Calculated properties

We ran HSE06 on ordered CdSe0.5Te0.5 in Cm and found that its lattice constant a is 16.62 Å, its lattice constant b is 4.498 Å, its lattice constant c is 7.769 Å, its density is 5.582 g/cm³, its mean distance to the nearest neighbour is 2.713 Å and its β of the conventional cell is 117.9 °.
When Nb substituting for Cu in TiCu2Al in Fm-3m (1 in 16) is calculated with r²SCAN, the lattice constant a is 6.024 Å, the mean distance from the doped site to its 8 nearest neighbours is 2.666 Å and the change in volume per atom is 2.199 %.
When PtIr3Zr2Si4 in P-4m2 is calculated with r²SCAN, the lattice constant a is 3.966 Å and the lattice constant c is 10.03 Å.
When Na2SO3 (P-3) is measured, a = 5.44, c = 6.13 Å (G3_2). When Na2SO3 in P-3 is calculated with HSE06, the lattice constant a is 5.472 Å and the lattice constant c is 6.150 Å.
When SnSrP2O8 in C2/m is calculated with HSE06, the lattice constant a is 8.157 Å, the lattice constant b is 5.254 Å and the lattice constant c is 7.564 Å.
When a Eu-on-Y substitution in perovskite TiYO3 in Pnma (1 in every 8 substituted) is calculated with PBEsol, the lattice constant a is 5.624 Å, the lattice constant b is 7.608 Å, the lattice constant c is 5.289 Å, the mean distance from the doped site to its 8 nearest neighbours is 2.529 Å and the change in volume per atom is 0.461 %.
We ran r²SCAN on Ag20FeCu11 in I4mm and found that its lattice constant a is 5.740 Å and its lattice constant c is 29.47 Å.
When AlCoF6 in R-3 is calculated with r²SCAN, the lattice constant a is 4.925 Å and the lattice constant c is 12.88 Å.
We ran r²SCAN on ordered Ta0.125Nb0.875As0.125P0.875 in P2 and found that its lattice constant a is 4.741 Å, its lattice constant b is 11.49 Å and its lattice constant c is 4.742 Å.
We ran r²SCAN on a Si-on-P substitution (site 1 of 2) in ordered MgSnP1.5As0.5 in C2 (1 in every 12 substituted) and found that its lattice constant a is 13.11 Å, its lattice constant b is 5.973 Å, its lattice constant c is 5.952 Å, its mean distance from the doped site to its 4 nearest neighbours is 2.627 Å and its change in volume per atom is 0.809 %.
We ran PBEsol on a F-on-C substitution in HfCrCN in P4/mmm (1 in every 8 substituted) and found that its lattice constant a is 3.160 Å, its lattice constant c is 4.279 Å, its mean distance from the doped site to its 6 nearest neighbours is 2.355 Å and its change in volume per atom is 1.308 %.
We ran r²SCAN+rVV10 on NbMo2TiSe8 in Pmm2 and found that its lattice constant a is 3.383 Å, its lattice constant b is 12.88 Å, its lattice constant c is 5.897 Å, its density is 6.233 g/cm³, its mean distance to the nearest neighbour is 2.543 Å and its mean distance from Se to its 3 nearest neighbours is 2.559 Å.
We ran r²SCAN on Mn substituting for Cr in Ta3W4Cr in P4/mmm (1 in 4) and found that its lattice constant a is 3.174 Å, its lattice constant c is 12.72 Å, its mean distance from the doped site to its 8 nearest neighbours is 2.670 Å and its change in volume per atom is -0.096 %.
When Al2B2P3Sb in R3m is calculated with r²SCAN, the lattice constant a is 3.669 Å and the lattice constant c is 36.57 Å.
We ran r²SCAN on Te substituting for S (site 5 of 5) in Mg2Pb5S5Se2 in Cm (1 in 15) and found that its lattice constant a is 7.146 Å, its lattice constant b is 4.126 Å, its lattice constant c is 24.14 Å, its mean distance from the doped site to its 6 nearest neighbours is 3.064 Å and its change in volume per atom is 1.843 %.
When Zn2AgZr in P4/mmm is calculated with r²SCAN, the lattice constant a is 3.128 Å and the lattice constant c is 6.904 Å.
When a Be-on-Co substitution in L12 Co3Ta (x_Be = 4.17%) is calculated with r²SCAN, the lattice constant a is 3.598 Å, the mean distance from the doped site to its 12 nearest neighbours is 2.539 Å and the change in volume per atom is -0.226 %.
We ran r²SCAN on Mo3N2 in R-3c and found that its lattice constant a is 5.005 Å, its lattice constant c is 15.67 Å, its density is 9.259 g/cm³, its mean distance to the nearest neighbour is 2.078 Å and its shortest distance between two atoms is 2.078 Å.
When a Li-on-Si substitution (next to 4 Si and 4 Zr) in ZrSi2 in C2/c (1 in every 20 substituted) is calculated with r²SCAN, the lattice constant a is 3.713 Å, the lattice constant b is 14.75 Å, the lattice constant c is 3.676 Å, the mean distance from the doped site to its 8 nearest neighbours is 2.759 Å and the change in volume per atom is 0.151 %.
When Ta substituting for V (site 1 of 3) in V6MoRu in P4/mmm (1 in 24) is calculated with r²SCAN, the lattice constant a is 4.247 Å, the lattice constant c is 6.028 Å, the mean distance from the doped site to its 8 nearest neighbours is 2.637 Å and the change in volume per atom is 1.109 %.
When P substituting for S (site 1 of 2) in In8TeS2Se5 in P3m1 (1 in 6) is calculated with r²SCAN+D3(BJ), the lattice constant a is 4.039 Å, the lattice constant c is 33.47 Å, the mean distance from the doped site to its 3 nearest neighbours is 2.522 Å and the change in volume per atom is -0.136 %.
We ran r²SCAN+D3(BJ) on Bi substituting for Sb (site 2 of 2) in AuSb4Te7 in P-3m1 (1 in 12) and found that its lattice constant a is 4.260 Å, its lattice constant c is 23.72 Å, its mean distance from the doped site to its 6 nearest neighbours is 3.136 Å and its change in volume per atom is 0.572 %.
We ran r²SCAN on ordered InP0.125As0.375Sb0.5 in R3m and found that its lattice constant a is 4.462 Å and its lattice constant c is 87.51 Å.
We ran r²SCAN on a Ga-on-Ge substitution in Zr2Hf3Ge3 in P6_3/mcm (1 in every 12 substituted) and found that its lattice constant a is 8.008 Å, its lattice constant c is 5.572 Å, its mean distance from the doped site to its 11 nearest neighbours is 2.938 Å and its change in volume per atom is 0.170 %.